First-principles data

ordered Ba1.5Ca0.5WO3F4 (space group P1, no. 1) / DFT (PBEsol) / mean distance from Ca to its 10 nearest neighbours 2.643 Å